Compound	Method	Remark	Reaction energy (each species adsorbed separately) [eV]
reaction Ir(CH2CHCHCH2)(Cp)* → Ir(CH2CHCCH2)(Cp)* + H* on Ir(111)	r²SCAN+rVV10//rev-vdW-DF2	this method puts whole depositions too far uphill	-3.46